First-principles data

monoclinic hafnium(IV) oxide (P2_1/c, #14), Mo_i defect, q = +3, S = 1/2, approximately C1 symmetry by r2SCAN on HSE06 geometries -> total net spin on hafnium atoms 0.06 electrons, total net spin on molybdenum atoms 0.68 electrons, total net spin on oxygen atoms 0.26 electrons